Simulation summary

At the r2SCAN+D3(BJ) level, MgHgSe2 [P3m1] (remark: doubtful: it includes the strain energy of another functional's geometry) shows a formation energy per atom of -0.9 eV per atom.
According to r2SCAN, Lu2TaBiO8 [C2] has a formation energy per atom of -2.8 eV per atom.
According to PET-OMat-S (machine-learned potential), Ag4InSn3Sb4 [Pm] has a formation energy per atom of 0.0 eV per atom.
At the r2SCAN level, Mg5STe4 [I-4] shows a formation energy per atom of -1.2 eV per atom.